HfZr in P-6m2 was studied in GGA-PBE (remark: doubtful: it includes the strain energy of another functional's geometry), where its formation energy from the elements equals 0.01 eV atom⁻¹. Within SCAN, a 2D slab of Zr₂SSe₂Te in Pm, No. 6 (number of layers: 2) (remark: doubtful) is found to have a DOS near E_F (about ±0.2 eV) of 0.082 states/eV per atom. A neutral Si self-interstitial (Siᵢ) in CrSiTe₃ (chromium silicon tritelluride) in R3̄, No. 148 (pure-element reservoirs, 30-atom supercell) was studied in rev-vdW-DF2, where its formation energy equals 2.22 eV. Within r²SCAN, a neutral Ge-site vacancy (V_Ge) in TiSi2-type titanium digermanide (Ge-rich case, periodic cell with 36 atoms) is found to have a formation energy of 1.43 eV. Within SevenNet-0 (machine-learned potential), A-type gadolinium sesquioxide is found to have a formation energy from the elements of -3.47 eV atom⁻¹. Measurements on Gd2O3 (phase not stated) find a formation enthalpy of -3.7635 eV/atom (from heat of combustion of Gd metal, per Gd atom). Within MS2, YTaO4 in I-4m2 is found to have a hole effective mass m_h* harmonically averaged over directions of 2.916 m_0. Within GW (G0W0@PBE), ScInGa₂O₆ in R3, No. 146 is found to have a calculated band gap of 4.34 eV. Within GGA-PBE, the YPdGe(110) surface in F4̄3m, No. 216 (9.1 Å thin film) is found to have a calculated band gap of 0.00 eV. the YPaO₄(110) surface in I4₁/amd, No. 141 (3.8 Å thin film) was studied in r2SCAN0, where its calculated band gap equals 5.71 eV. The (110) surface of NaH in Fm-3m (5.1 Å film) was studied in PBE0@PBE, where its electron affinity χ equals 1.07 eV. Within r²SCAN, the (100) surface of D022 VNi3 in I4/mmm (5.3 Å film) is found to have a surface formation energy of 3.03 J m⁻². Within GGA-PBE, the orthorhombic copper(II) sulphide(001) surface in Cmcm, No. 63 (13.7 Å thin film) is found to have a surface formation energy of 0.56 J m⁻².